First-principles data

| Formula | Space group | Method | Remark | Result |
|---|---|---|---|---|
| H2Li2P2Zn3 | P3m1, trigonal | r2SCAN | - | magnetic moment 0.00 μB/atom |
| CuF2MgO | P1, triclinic | r2SCAN | - | volume per atom 10.8 Å³ per atom |
| MnNBr | Pmmn | r2SCAN+rVV10 | - | shear modulus 36 GPa; modulus of elasticity in tension 89 GPa |
| CGa | P6/mmm, hexagonal | r2SCAN+rVV10 | - | magnetic moment 0.00 μB/atom |
| CCaTi | P-3, trigonal | r2SCAN | the magnetic order is undecided | magnetic moment 0.01 μB/atom |
| IrRuSe4 | Pnma, orthorhombic | r2SCAN+rVV10 | - | volume per atom 18.9 Å³ per atom |
| Ag9Bi20CrCs40Na10 | P-1, triclinic | r2SCAN | - | volumetric mass density 4.74 g cm⁻³; E_hull (compound itself excluded from the hull) 11 meV atom⁻¹; cohesive energy Ec 1.87 eV/atom |
| Ni2O7Sr4 | C2/m, monoclinic | r2SCAN | - | volumetric mass density 5.42 g cm⁻³; E_hull (compound itself excluded from the hull) -1 meV atom⁻¹; cohesive energy Ec 5.12 eV/atom; total density of states (TDOS) at EF 0.08 per eV per atom |